Computed values

Task: estimate the r²SCAN result for TaMo8 (space group I4/mmm) (+2.25% shear strain between [001] and [100]).
Answer: DOS near EF (about ±0.2 eV) 0.482 states/eV per atom, E(ε) − E(0) 2.368 meV per atom and shearing stress (τ) 2.239 GPa

Task: estimate the SOGGA result for Ta₂V₃Mn (space group R3̄m, rhombohedral).
Answer: DOS near EF (about ±0.2 eV) 0.455 states/eV per atom

Q: What does rVV10 give for Hf₃Se₂ (space group I4/mmm, tetragonal) ([110] axis strained uniaxially by +1.5%)?
A: The DOS near EF (about ±0.2 eV) is 0.343 states/eV per atom, the E(ε) − E(0) is 3.539 meV per atom and the uniaxial stress (+ tensile, − compressive) is 3.242 GPa.

Task: estimate the r²SCAN result for Ti2RuSi2 (space group Immm) (-0.8% biaxial strain in the (001) plane).
Answer: DOS near EF (about ±0.2 eV) 0.595 states/eV per atom, E(ε) − E(0) 2.763 meV per atom and average in-plane stress (tensile positive) -3.885 GPa

Task: estimate the LDA result for α-MoB2 (space group P6/mmm).
Answer: DOS near EF (about ±0.2 eV) 0.476 states/eV per atom and Fermi-surface average of vF 6.593 10⁵ m/s

Task: estimate the LAK result for Ta₂Ti₂CN₃ (space group Pm, monoclinic).
Answer: DOS near EF (about ±0.2 eV) 0.283 states/eV per atom, spin polarisation of the electronic states near the Fermi level -3.61 % and largest local magnetic moment (spin contribution) 0.732 Bohr magnetons

Q: What does WC give for NbWMo2 (space group Imm2)?
A: The DOS near EF (about ±0.2 eV) is 0.472 states/eV per atom and the Fermi-surface average of vF is 7.319 10⁵ m/s.

Task: estimate the LDA result for Hf₂GaN (space group R3m, rhombohedral) (at 7.5 gigapascals).
Answer: DOS near EF (about ±0.2 eV) 0.343 states/eV per atom and Fermi-surface average of vF 5.059 10⁵ m/s

Task: estimate the optB86b-vdW result for HfTaTi₂N₄ (space group Pmm2, orthorhombic).
Answer: DOS near EF (about ±0.2 eV) 0.437 states/eV per atom

Task: estimate the r2SCAN+D3(BJ)-ATM result for VAgZn₂ (space group P4/mmm, tetragonal).
Answer: DOS near EF (about ±0.2 eV) 0.511 states/eV per atom, Fermi-surface average of vF 4.484 10⁵ m/s, Drude plasma energy ħω_p averaged over directions 4.752 eV, Drude ħω_p (ab-plane component) 5.025 eV, c-axis unscreened plasma energy 4.153 eV and product of resistivity and electron mean free path, averaged over directions 12.32 10⁻¹⁶ Ω m²

Task: estimate the r2SCAN+D3(BJ)+SOC result for La₂Ag₂O₅ (space group C2/m, monoclinic) (at 4 gigapascals).
Answer: DOS near EF (about ±0.2 eV) 0.262 states/eV per atom

Q: What does r2SCAN-L give for Cu₂In₃ (space group P3̄m1, trigonal)?
A: The DOS near EF (about ±0.2 eV) is 0.373 states/eV per atom.